Calculated properties

compound & case & functional & remark & isotropic ³¹P hyperfine coupling constant [MHz] & ³¹P anisotropic hyperfine coupling constant b (A∥ = a + 2b) [MHz] \\
\hline
zinc-blende gallium monophosphide & Ta replacing Ga, charge 0, spin 1, about Td symmetry, nucleus: P with 4 Ga at 2.35 to 2.36 Å, 5.96 Å from the atom with the most spin, mean of 12 alike & DD-PBE0 on HSE06 geometries & the isotropic part lacks core polarization & 6.07 & 0.77 \\